transition-state theory on rev-vdW-DF2//r2SCAN+rVV10 (no better than guessing on published processes) predicts that the initial uptake of RuO4 after the inhibitor butylphosphonic acid (100 Pa; a layer with a one-molecule gap in each cell wherever it stays, which leaves SiOCH with none) on bare Ru(0001) versus methylated amorphous SiO2 (a model of SiOCH), with 2.8 Si-CH3 and 1.4 OH per nm² (precursor at 10 Pa) (remark: this method missed its lab check on sticking probabilities; first steps on ideal surfaces, not a film's selectivity; one patch of a glass that a learned potential made; the slab may have a lower form; this approach missed its lab check on selectivity; uptake on Ru(0001) is rough; uptake on SiOCH may be too low) has a log10 of the uptake rate on Ru(0001) over that on SiOCH (150 °C) of 13.8 and a log10 of the uptake rate on Ru(0001) over that on SiOCH (250 °C) of 11.9.